Calculated properties

[DD-PBE0 on HSE06 geometries] c-silicon, Se-As pair (Se(Si)–As(Si)), charge 0, spin 1/2, about C3v symmetry, nucleus: Si with 4 Si at 2.36 Å, 3.68 Å from the atom with the most spin, mean of 6 alike (remark: probably depends on the cell's size; the isotropic part lacks core polarization): Si-29 contact hyperfine constant = -13.8 MHz, A_dip(²⁹Si) (A∥ = A_iso + 2A_dip) = -0.65 MHz
[PBEsol on HSE06 geometries] β-silicon nitride, vacancy-Hf pair (Va(N)–Hf(Si)), charge -2, spin 1/2, on the N site with 3 Si at a mean 1.74 Å, about Cs symmetry, nucleus: Si with 4 N at 1.68 to 1.75 Å, 3.03 Å from the atom with the most spin, mean of 2 alike (remark: the isotropic part lacks core polarization): Si-29 contact hyperfine constant = -11.2 MHz, A_dip(²⁹Si) (A∥ = A_iso + 2A_dip) = -0.65 MHz
[DD-PBE0 on HSE06 geometries] 4H-SiC (space group P63mc), F on C's site next to Mg on Si's site, 4H polytype, charge 0, spin 1/2, on the hexagonal site of C and the quasi-cubic site of Si, about C1 symmetry, nucleus: Si with 3 C at 1.85 to 1.86 Å, with the most spin (remark: this charge is never the stable one; the isotropic part lacks core polarization): Si-29 contact hyperfine constant = -291 MHz, A_dip(²⁹Si) (A∥ = A_iso + 2A_dip) = -58.8 MHz
[DFT-HSE06] Si2N2O (space group Cmc21), Al on Si's site next to B on Si's site, charge -1, spin 1/2, about C1 symmetry, nucleus: Si with 1 O at 1.61 Å and 3 N at 1.74 Å, 4.0 Å from the atom with the most spin (remark: the isotropic part lacks core polarization): Si-29 contact hyperfine constant = -4.98 MHz, A_dip(²⁹Si) (A∥ = A_iso + 2A_dip) = -0.94 MHz
[r2SCAN on HSE06 geometries] α-quartz SiO2 (space group P3221), Cd on Si's site, charge +1, spin 3/2, about C1 symmetry, nucleus: Si with 4 O at 1.60 to 1.67 Å, 1.67 Å from the atom with the most spin (remark: a lower, rearranged state exists; the isotropic part lacks core polarization): Si-29 contact hyperfine constant = 11.4 MHz, A_dip(²⁹Si) (A∥ = A_iso + 2A_dip) = 0.44 MHz
[DD-PBE0 on HSE06 geometries] HfO2 (space group Pca21), C on O's site next to Si on Hf's site, charge -1, spin 1/2, on the O site with 4 Hf at a mean 2.18 Å, about C1 symmetry, nucleus: Si with 3 O at 1.68 to 1.74 Å and 1 C at 1.86 Å, part of the defect, 1.86 Å from the atom with the most spin (remark: this charge is never the stable one; the electron may be partly the host's own; the isotropic part lacks core polarization): Si-29 contact hyperfine constant = 43.2 MHz, A_dip(²⁹Si) (A∥ = A_iso + 2A_dip) = -1.07 MHz
[r2SCAN on HSE06 geometries] zinc-blende gallium phosphide (space group F-43m), Te-Si pair (Te(P)–Si(Ga)), charge +1, spin 1/2, about C3v symmetry, nucleus: Si with 3 P at 2.24 Å and 1 Te at 2.87 Å, part of the defect and with the most spin (remark: this charge is never the stable one; the isotropic part lacks core polarization): Si-29 contact hyperfine constant = -270 MHz, A_dip(²⁹Si) (A∥ = A_iso + 2A_dip) = -46.7 MHz
[PBEsol on HSE06 geometries] zircon (ZrSiO4), H-Al pair (H(i)–Al(Si)), charge +1, spin 1/2, about C1 symmetry, nucleus: Si with 4 O at 1.62 to 1.63 Å, 3.44 Å from the atom with the most spin (remark: the isotropic part lacks core polarization): Si-29 contact hyperfine constant = 3.24 MHz, A_dip(²⁹Si) (A∥ = A_iso + 2A_dip) = -0.20 MHz
[DD-PBE0 on HSE06 geometries] zircon-type hafnium silicate, Co-on-Hf substitution (Co(Hf)), charge -2, spin 3/2, about Cs symmetry, nucleus: Si with 4 O at 1.60 to 1.63 Å, 3.49 Å from the atom with the most spin (remark: the isotropic part lacks core polarization): Si-29 contact hyperfine constant = -2.96 MHz, A_dip(²⁹Si) (A∥ = A_iso + 2A_dip) = -0.52 MHz